First-principles data

O diffusion along the coincidence interface of Ru(0001) with TiN(001), matched at 16:11 surface cells, rotated by 4.3°, TiN strained by 3.1% and -0.2%; r2SCAN (remark: this method missed its lab check; an idealized interface); energy of O in the substitutional position above its ground-state configuration there: 0.00 eV; ΔE(O_i) relative to the most stable O state there: 0.24 eV
oxygen diffusing through bulk copper; rev-vdW-DF2 (remark: the same calculation in r2SCAN missed its lab check); energy of O in the substitutional position above its ground-state configuration there: 0.25 eV; ΔE(O_i) relative to the most stable O state there: 0.00 eV
O diffusion along the coincidence interface of Cu(111) with N-terminated wurtzite AlN(000-1), matched at 13:9 surface cells, rotated by 13.9°, AlN strained by -2.2% and -2.2%; r2SCAN (remark: this method missed its lab check; an idealized interface; the cell's two interfaces act on each other across the thin layer); energy of O in the substitutional position above its ground-state configuration there: 0.23 eV